Simulation summary

Pt substituting for Zn in zinc-blende ZnS (space group F-43m) (1 in 16) was studied in vdW-DF-C09, where its net spin magnetisation per cell equals 2 Bohr magnetons and its highest spin moment of any atom equals 0.902 Bohr magnetons.
Within SevenNet-0 (machine-learned potential), a neutral Cu self-interstitial in ScCu4Ga3O8 (space group #10) (32-atom host supercell, chemical potentials taken from the elemental phases) is found to have an E_f of 2.14 eV.
AuCrTe2 (space group #166) was studied in PBEsol, where its net spin moment equals 0.75 Bohr magnetons per atom.
Fe substituting for Ru (next to 4 Al and 4 Ti) in Ti3Ru4Al (space group #47) (substitution level 1/16) was studied in HSE06, where its density of states N(E) averaged over approximately EF ± 0.4 eV equals 0.289 states/eV per atom.